Computed values

[PBEsol] triclinic Sr2BiSbO2S3 [P1] (remark: doubtful: it relaxed to a cell whose proportions differ from the given one's by over 8%): calculated VBM–CBM gap = 1.13 eV
[r²SCAN] orthorhombic ordered Y2Si0.5Ge0.5Te [Cmmm]: DOS within ~0.2 eV of E_F = 0.213 states/eV per atom
[HSE06] tetragonal RbCuMnTe2 [I-4m2], -2.4% uniaxial deformation along [001]: lattice parameter a = 4.435 Å, c lattice constant = 15.06 Å, calculated density = 5.147 g/cc, average nearest-neighbour interatomic distance = 2.954 Å, shortest Mn–neighbor distance in the first coordination shell = 2.741 Å, longest Mn bond length in the first coordination shell = 3.136 Å
[TPSS] K2ZrPoO6 [P4/mmm], P4/mmm order with 33% unlike pairs: DOS within ~0.4 eV of E_F = 0.364 states/eV per atom